crystal, space group, system, theory, remark, result
bulk InSb (F-43m) in which 1.56% of the antimony sites are occupied by sulfur (impurity density 2.3×10²⁰ cm⁻³), -, "neutral dopants in a periodic supercell, lattice constants fixed at the undoped r2SCAN+rVV10 values, without SOC", TASK on r²SCAN geometries, not checked against measurements; the sampled k-points may miss some valleys, EF − EC (undoped host with the same number of electrons in jellium) 0.898 eV
"cleavage of fluorine from surface-bound AlHF, with AlH and F both staying adsorbed, on Ni2Al3(10-11) terminated by aluminum", -, -, rev-vdW-DF2, this method missed its lab check, activation energy (Ea) relative to the adsorbed reactant state 0.31 eV
gaseous BCl2(acac), -, name: (acetylacetonato)dichloroborane, G0W0@ωB97X-D3(BJ)//ωB97X-D3(BJ), -, "ionisation energy of occupied level 13, counted from the highest, degenerate levels grouped 16.7 eV; ionisation energy of occupied level 14, counted from the highest, degenerate levels grouped 17.8 eV; ionisation energy of occupied level 15, counted from the highest, degenerate levels grouped 18.7 eV"
wurtzite AlN, P63mc, "B on Al's site next to Sc on Al's site, charge 0, C1 symmetry, local vibrational mode: the 2nd highest of 2, mostly of atoms other than the defect's B, in a phonon gap", r²SCAN, -, normalized kinetic energy distribution (KED) weight in the mode for a neighboring N atom 1.62 Å away from the defect's B 0.14; fraction of the mode's kinetic energy on a nearby N atom 0.12; normalized kinetic energy distribution (KED) weight in the mode for a neighboring N atom 1.73 Å away from the defect's B 0.10; normalized kinetic energy distribution (KED) weight in the mode for a neighboring N atom 1.66 Å away from the defect's B 0.05; KE(defect B)/KE(mode) 0.05; normalized kinetic energy distribution (KED) weight in the mode for a neighboring N atom 1.68 Å away from the defect's B 0.03
amorphous In-Ga-Zn-O (In:Ga:Zn = 5:1:6), -, "Zn atom (bonded to 4 O; 2.47 Å from the defect) at interstitial H (charge +1; as a hydroxyl; nearest metals Zn at 2.5 Å, Zn at 2.5 Å, Zn at 2.5 Å, Zn at 2.6 Å and Zn at 2.8 Å)", LAK on r²SCAN geometries, such values missed their lab check; a learned potential made the glass; includes a lasting rearrangement of the glass, ⁶⁷Zn quadrupole coupling C_Q (eQV_zz/h) 18.5 MHz
amorphous In-Ga-Zn-O (In:Ga:Zn = 2:1:1), -, "In atom (with a share of the trapped electrons; neighbours O at 2.12, 2.15, 2.18 and 2.29 Å; nearest metal Ga at 2.66 Å; 1.68 Å from the defect) at an O vacancy with one H 3.4 Å away (charge -1; as H on metal; the missing O was bonded to 3 In and 1 Zn; the metals nearest to the vacant site are Ga at 1.6 Å, In at 1.7 Å, In at 2.4 Å, Zn at 3.0 Å and In at 3.6 Å)", HSE06 on r²SCAN geometries, "such values missed their lab check, which had only other elements; a learned potential made the glass; metals trap two of the electrons, and in HSE06 such forms are almost never as stable as charge +1", C_Q (e²qQ/h) of ¹¹⁵In -223 MHz; ηQ 0.52
Pd2Si, P-62m, "free-standing 0.9 nm thick (0001) film, 5 atomic layers, both faces Pd/Si-terminated and cut 1.75 Å above the next Pd/Si layer, 300 K, current along [1-100]", RPBE on rescaled r²SCAN geometries, not checked against measurements, ballistic electrical conductance per unit width with a rigid -0.2 eV shift of the Fermi level 4.18 G₀/nm
oxygen monovacancy in the near-interface region of HfO2/SiO2 on (001) Si0.75Ge0.25 under Si-matched in-plane strain, -, "2.6 Å into the amorphous SiO2 from interface 1, the upper (001) face of Si0.75Ge0.25 against SiO2, total charge 0, reaction: among the atoms of Si-Si + HF, a step that breaks F-H and forms Hf-O, O-Hf, Si-H and Si-F", r²SCAN+rVV10, one path at one site in one model; not checked against measurements, "final-state energy, EFS, with the bare neutral site and HF in the gas phase as the energy zero -3.65 eV"